Computed values

formula, symmetry, theory, remark, MgZn₂O₃–CdZn₂O₃ mixing energy (P3m1 endmembers as reference) [meV atom⁻¹]
Zn₄CdMgO₆, P3m1, PBE, doubtful: the cell and its end members may not have kept one structure, 4.392